First-principles data

We ran WC on a (100)-oriented surface of Co3Si (Pmmn) (7.9 Å thick layer) (remark: doubtful: it includes the strain energy of another functional's geometry) and found that its γ_surf is 2.2 J/m².
We ran rVV10 on Pb at the Ta position (PbTa) in W6TaTi (P4/mmm) (1 in every 4 substituted) and found that its density of states N(E) averaged over approximately E_F ± 0.4 eV is 0.617 states/eV per atom.
We ran SOGGA on a (010)-oriented surface of Rh2W (Pnma) (8.7 Å thick layer) (remark: doubtful: it includes the strain energy of another functional's geometry) and found that its γ_surf is 3.1 J/m².
When a (010)-oriented surface of Sn2CdPbTe4 (C2/m) (6.6 Å thick layer) is calculated with PET-OMat-S (machine-learned potential), the γ_surf is 0.3 J/m².
We ran DFT-r2SCAN on Re at the Nb position (ReNb) in delta′-niobium mononitride (1 in every 18 substituted) and found that its cell length a is 2.959 Å, its lattice parameter c is 5.600 Å, its mean dopant–neighbour distance over the 6 closest atoms is 2.151 Å and its ΔV_atom/V_atom is -0.382 %.
We ran PBEsol+SOC on the neutral H interstitial (H_i) in AlCoIrTa (R3m) (32 atoms/cell) (remark: doubtful: the moment doesn't fit the electron count, so bands are partly filled on this k-mesh) and found that its net spin magnetization integrated over the cell is 0.771 μB, its largest local spin magnetic moment μ_spin is 1.260 μB and its largest absolute orbital contribution to an atom's magnetic moment is 0.063 μB.
We ran DFT-r2SCAN on a (110)-oriented surface of Co2RuGeSi2 (P4mm) (8.1 Å thick layer) and found that its density of states N(E) averaged over approximately E_F ± 0.2 eV is 0.393 states/eV per atom, its spin polarisation of the electronic states near the Fermi level is 0.25 % and its largest local spin magnetic moment μ_spin is 0.908 μB.
We ran SG4 on a (100)-oriented surface of Zr2MgAs2 (P4/mbm) (14.6 Å thick layer) (remark: doubtful: it includes the strain energy of another functional's geometry) and found that its γ_surf is 1.6 J/m².
We ran DFT-HSE06 on Cd at the Zn position (CdZn) in Mn3ZnO7 (R-3) (1 in every 4 substituted) (remark: not the ground state) and found that its substitution energy is 1.0 eV.
When Bi at the Ge position (BiGe) in Ag2GeS3 (Cmc21) (1 in every 6 substituted) is calculated with DFT-PBEsol, the substitution energy is 1.0 eV.
When a (100)-oriented surface of Ga2ZnPdLa (I-4m2) (4.3 Å thick layer) is calculated with r²SCAN+SOC (remark: doubtful: it includes the strain energy of another functional's geometry), the γ_surf is 1.2 J/m².
We ran PET-OMat-S (machine-learned potential) on the neutral Zr vacancy (VZr) in Al3Au2IrZrHf2 (Amm2) (36 atoms per supercell, pure elements as reference) and found that its formation energy E_f is 3.1 eV.
We ran WC on the (110) surface of Zr2PdGa (P4/mmm) (10.7 Å film) and found that its density of states N(E) averaged over approximately E_F ± 0.2 eV is 0.879 states/eV per atom.
We ran PET-OMAD-S (machine-learned potential) on Ag3BrI2 (Imm2) and found that its G_VRH is 4.25 GPa, its Hill-averaged Young's modulus is 12.22 GPa, its Poisson's ratio (Voigt–Reuss–Hill average) is 0.437, its v_L (polycrystal) is 2.589 km/s, its transverse sound velocity v_t of the polycrystalline aggregate is 0.866 km/s and its Debye temperature from elastic wave velocities is 92.31 K.
We ran DFT-PBEsol on a (100)-oriented surface of gamma-tellurium dioxide (P212121) (6.4 Å thick layer) and found that its VBM depth below vacuum is 6.4 eV.
We ran DFT-r2SCAN on the (100) surface of Zr2PtNi2 (P4/mbm) (3.4 Å film) and found that its mean nearest-neighbour (NN) spacing is 2.544 Å, its film thickness measured between the outermost atomic centers is 2.061 Å and its min. internuclear distance is 2.496 Å.
When Pt3NiS4 (Fmmm) is calculated with PET-OMat-S (machine-learned potential), the transverse sound velocity v_t of the polycrystalline aggregate is 2.035 km/s and the Debye temperature from elastic wave velocities is 259.4 K.
When a neutral Zn antisite on the Be site (ZnBe) (site 1 of 2) in Zn3Cd2Be2S7 (Cm) (42 atoms/cell) is calculated with RS-DDH, the calculated largest energy gap near the Fermi level is 3.503 eV and the calculated energy separation between the highest filled and lowest empty states is 3.503 eV.
We ran DFT-PBEsol on AlLa2Si (P21/m) and found that its average volume per atom is 26 Å3/atom.
We ran DFT-HSE06 on a (110)-oriented surface of Zr3Sr2O8 (C2/m) (16.9 Å thick layer) and found that its mean nearest-neighbour (NN) spacing is 2.096 Å, its film thickness measured between the outermost atomic centers is 15.44 Å and its min. internuclear distance is 1.863 Å.
When TiCu2MgS4 (I-4) is calculated with DFT-r2SCAN, the formation enthalpy is -1.1 eV/atom.
We ran DFT-PBEsol on Ta substituting for Zr in ZrMnGa5 (P4/mmm) (1 in 4) (remark: doubtful) and found that its density of states N(E) averaged over approximately E_F ± 0.4 eV is 0.483 states/eV per atom, its spin polarisation of the electronic states near the Fermi level is -3.41 %, its net spin magnetization integrated over the cell is 0.758 μB and its largest local spin magnetic moment μ_spin is 1.491 μB.
When Tl2KRbCl4 (P2/m) is calculated with DFT-HSE06, the cell length a is 7.979 Å, the cell length b is 4.605 Å and the lattice parameter c is 7.984 Å.
When a neutral Mg antisite on the Pt site (MgPt) (next to 4 Mg and 5 Sc) in Pt2Sc3Mg (Pmc21) (24 atoms/cell) is calculated with DFT-HSE06, the density of states N(E) averaged over approximately E_F ± 0.4 eV is 0.590 states/eV per atom.